Simulation summary

| formula | case | theory | remark | result |
|---|---|---|---|---|
| bare α-Al2O3(0001) | surface Al atom (bonded to 3 O, and to Cl of the adsorbate; 0.5 Å above the adsorbate-free surface's top heavy atom) beside reacted SnCl4 (split into Cl3Sn (on Al and O) and Cl (on Al)), coverage 0.73 per nm² | r2SCAN ΔSCF on r2SCAN+rVV10 geometries | its lab check passed, but had no case like this; its calibration, in a metal, may not carry over; other products may be lower | core-level Al 2p3/2 binding energy (from the vacuum level of the adsorbate-free surface, calibrated to one measured line) 77.89 eV |
| clean NiAl(110) surface | surface Al atom (bonded to 6 Ni and 4 Al, and to Co of the adsorbate; level with the adsorbate-free surface's top heavy atom) beside intact adsorbed CoCp(CO)2, coverage 1.08 per nm² | PBEsol ΔSCF on r2SCAN+rVV10 geometries | its lab check passed, but had no case like this; its calibration, in a metal, may not carry over | core-level Al 2p3/2 binding energy (from the Fermi level, calibrated to one measured line) 72.45 eV |